1. monoclinic gallium oxide, point defect K_i: DD-RSH-CAM (remark: a lower state may be missing; this method missed its lab check) highest stable charge state 1 e, lower limit of the stable charge states 0.00 e
2. wurtzite Al0.67Sc0.33N carrying Mg on the cation sublattice at 4.17% site occupancy and O on the anion sublattice at 4.17% site occupancy, stress-free, one quasi-random Al30Sc16Mg2N46O2 cell: r2SCAN (remark: the same calculation in r2SCAN+rVV10 missed its lab check) kt² 24.6 %
3. amorphous InGaZnO4 quenched at 3 K/ps, Ga atom (bonded to 5 O; 3.00 Å from the defect) at an O vacancy holding two H (charge 0; as two H on metals; the missing O was bonded to 3 In and 1 Zn; nearest metals Zn at 1.9 Å, In at 2.2 Å, In at 2.2 Å, In at 2.3 Å and Ga at 3.1 Å): LAK on r²SCAN geometries (remark: such values missed their lab check; a learned potential made the glass) C_Q(⁷¹Ga) -17.6 MHz
4. β-phase Si3N4(0001) with surface group densities of 6.0 nm⁻² (NH2) and 6.0 nm⁻² (NH), reaction N-H* + W(NtBu)2(NMe2)2 → N-W(NtBu)2(NMe2)* + HNMe2 (first ligand exchange), 1.50 nm² cell: RPBE//r²SCAN+rVV10 (remark: not checked against measurements) precursor-state adsorption energy before reaction (negative = bound) 0.55 eV, energy of the separated products relative to the separated reactants 0.53 eV, ΔE_rxn from the separated reactants to the separated products, at the most favourable site found 0.48 eV, reaction energy from separated reactants to adsorbed products, before desorption 1.96 eV, desorption energy of the gaseous product -1.43 eV
5. a-SiO2 with 4.1 surface OH sites per nm², etch step (*O)Si(OH)3 + H2O(g) + H2O(g) → *OH + H2O(g) + Si(OH)4(g) (H2O breaking the last Si-O back bond, with a second H2O as the proton's relay; once the site has reacted with 2 H2O), at the Si that starts bonded to O at 1.61, O at 1.61, O at 1.63 and O at 1.65 Å, whose 1.63 Å bond breaks, 1.45 nm² cell: r²SCAN+rVV10 (remark: one patch of a glass that a learned potential made; one site of one small amorphous model; the surface is metastable, as it has a lower form; charges from the smooth valence density) AIM atomic charge of the reacting Si at the TS geometry 3.22 e
6. unmodified molybdenum (110), ordered monolayer of the phosphonic acid C12H24F3O3P (R-PO(OH)2 → RPO3H* + ½ H2, R = 12,12,12-trifluorododecyl), 4.77 molecules per nm², 1 per cell: r²SCAN+rVV10 on rev-vdW-DF2 geometries (remark: this kind of calculation missed its lab check; such changes were mostly too negative) work function shift relative to the uncoated surface -1.27 eV
7. bare Ru(0001) slab, reaction NH3 → NH2* + H*, 1.01 nm² cell: RPBE//r²SCAN+rVV10 (remark: not checked against measurements) reaction energy before product desorption, relative to the separated reactants -0.62 eV
8. single nickel adatom on suspended monolayer TaS2 (1H polytype) without defects, at the transition state for passing through: rev-vdW-DF2 vertical distance from the sheet midplane 0.00 Å, Q_B(Ni) 0.15 e, atomic moment of nickel by Hirshfeld analysis 0.47 Bohr magnetons, total magnetic moment 1.23 Bohr magnetons, shortest Ni–Ta interatomic distance 2.28 Å, shortest Ni–S interatomic distance 2.37 Å
9. gas-phase dissociation MoCp2(OMe)2⁺ → MoCp(OMe)2⁺ + Cp: ωB97M-V//ωB97X-D3(BJ) (remark: not checked against measurements) dissociation energy at 0 K 1.99 eV
10. arsenic triselenide (As2Se3) [#12], point defect O_Se, on the 4i site with 3 As neighbours at a mean 2.64 Å: DD-RSH-CAM (remark: a lower state may be missing; a charge may not be stable; this method missed its lab check) highest stable charge state 0.00 e, lower limit of the stable charge states -2 e
11. displacement of H2O from [Ce(H2O)8]³⁺ by NH2OH to form [Ce(NH2OH)(H2O)7]³⁺ in aqueous solution, ligand, in any protonation state: hydroxylamine: ωB97M-V/C-PCM//B3LYP-D4 with no outer waters (remark: the same calculation in ωB97M-V/SMD missed its lab check) log stability constant (log₁₀ K) at 25 °C 2.0
12. unsupported (001) nanosheet comprising 12 cationic layers of orthorhombic Pca21-HfO2, polar axis c, with 1 × (OH⁻ added on the positive face and H⁺ added on the negative face) per 26 Å² cell: r²SCAN+rVV10 (remark: not checked against measurements) mean Bader charge of the cations in cation layer 7 from the face the polarization points toward 2.66 e, mean Bader charge of the cations in cation layer 8 from the face the polarization points toward 2.66 e, mean Bader charge of the cations in cation layer 9 from the face the polarization points toward 2.66 e, mean Bader charge of the cations in cation layer 10 from the face the polarization points toward 2.66 e, mean Bader charge of the cations in cation layer 11 from the face the polarization points toward 2.66 e, mean Bader charge of the cations in cation layer 12 from the face the polarization points toward 2.62 e
13. the reaction TiF3* → TiF2* + F* on Si-terminated C54-TiSi2(111): optB88-vdW//rev-vdW-DF2 (remark: the same calculation in rev-vdW-DF2 missed its lab check; the saddle has no imaginary mode on a rigid slab) activation barrier relative to the adsorbed reactant 0.61 eV
14. silicon (Si), point defect Os_i, charge 0, spin 1, about Td symmetry, nucleus: Os with 10 Si at 2.45 to 2.72 Å, part of the defect and with the most spin: DD-PBE0 on HSE06 geometries N↑ − N↓ in the atom's Voronoi cell 0.704 electrons
15. gas-phase ion-pair formation e⁻ + SnCl3(OMe) → SnCl2(OMe)⁺ + Cl⁻ + e⁻: B2GP-PLYP-D3(BJ)//ωB97X-D3(BJ) (remark: not checked against measurements) 0 K thermochemical threshold energy 8.32 eV
16. cubic scandium oxide [#206], H_i-V_Sc associate, in its lowest form at each charge: r2SCAN (remark: not checked against measurements) relaxation volume in charge state 0 4.3 Å^3, lowest (most negative or least positive) strain derivative of the formation energy among defect orientations, (001) biaxial tension, q = 0 -101 meV/%, upper bound over defect orientations of the formation energy change per unit tensile biaxial strain in the (001) plane, defect charge 0 17 meV/%, lowest slope of formation energy vs. tensile strain among defect orientations, uniaxial stress along [110], charge 0 -70 meV/%, maximum ∂E_form/∂ε over orientations, uniaxial tension along [110] with lateral relaxation, charge state 0 68 meV/%
17. Ta_W with adjacent adsorbed H in monolayer 2H-WSe2 without substrate: r²SCAN+rVV10 (remark: the same atoms are lower as another defect; a lower bound, as the guest's own compounds aren't counted; not checked against measurements) formation energy of the neutral defect in the W-rich limit, with Ta and H chemical potentials taken from bcc Ta and gaseous H2 -0.15 eV, formation energy of the neutral defect in the Se-rich limit, with Ta and H chemical potentials taken from bcc Ta and gaseous H2 -1.78 eV
18. Li2Pt [#191], r2SCAN structure: r²SCAN+SOC + Boltzmann transport with a constant relaxation time (remark: the same calculation in r2SCAN missed its lab check on Hall coefficients for a constant mean free path; the lattice has imaginary phonons at 295 K in one or more functionals; a component's sign depends on the scattering that is assumed; so anisotropic that a polycrystal's value can lie far from the mean) ordinary Hall coefficient for B ∥ a and ω_cτ ≪ 1 at 295 K (R_H < 0 for electrons) -1.23 ×10⁻¹⁰ m³/C, ordinary weak-field Hall coefficient at 295 K with the field along the c axis (negative for electron-like carriers) 1.52 ×10⁻¹⁰ m³/C, 295 K ordinary Hall coeff. (low field, avg. over directions, − for electrons, + for holes) -0.313 ×10⁻¹⁰ m³/C
19. reaction CH2C* + O* → CHC* + OH* on the Pt(111) surface: harmonic transition-state theory on RPBE//rev-vdW-DF2 log10 of the forward rate constant in s⁻¹ at 200 °C, per site at unit coverages -1.0, log10 of the forward rate constant in s⁻¹ at 300 °C, per site at unit coverages 1.5, log10 of the forward rate constant in s⁻¹ at 400 °C, per site at unit coverages 3.3, lg(k_rev/s⁻¹) at 300 °C, site-normalised, unit coverages 8.6
20. cubic (B1) Al0.67Sc0.33N with 18.8% Ca on the cation sublattice and 6.25% compensating vacancies on the N sublattice, stress-free, one quasi-random Al23Sc16Ca9N45 cell: LDA (remark: not checked against measurements) cell length a 4.391 Å
21. gas-phase dissociative ionization e⁻ + HfH(vinyl)3 → Hf(vinyl)3 + H⁺ + 2 e⁻: r²SCAN-D4//ωB97X-D3(BJ) (remark: not checked against measurements) 0 K thermochemical threshold energy 16.83 eV
22. F interstitial in amorphous Ga-Zn-O (Ga:Zn = 1:1), at a site where it rests at charge -1 as a fluoride ion, with F bonded to Zn at 1.95 Å, Zn at 1.97 Å, Zn at 2.43 Å, Fermi level at the conduction band minimum, against ½F2: r2SCAN (remark: a learned potential made the glass; not checked against measurements; one site in one model) defect formation energy E^f[X^q] for q = -1 -3.55 eV
23. amorphous In-Ga-Zn-O (In:Ga:Zn = 10:1:1), O atom (bonded to 4 In at 2.11 to 2.30 Å), defect-free, quenched sample 4: r²SCAN with semicore states (remark: such values missed their lab check; a learned potential made the glass) ¹⁷O C_Q -2.23 MHz
24. hydroxyl-terminated α-Al2O3(0001) at a bridging OH coverage of 15.3 nm⁻², N atom (in C4H13N2Si; bonded to 2 C and Si; accepting an H bond from O; one of 2 alike) of the adsorbed product of the step O-H* + SiH(NMe2)3 → O-SiH(NMe2)2* + HNMe2, coverage 0.73 per nm²: PBEsol ΔSCF on r²SCAN+rVV10 geometries (remark: not checked against measurements; the product may have lower forms) N 1s core-electron binding energy shift (ΔCEBE) from N attached to 2 C and one Si in gaseous (Me2N)3SiH -0.69 eV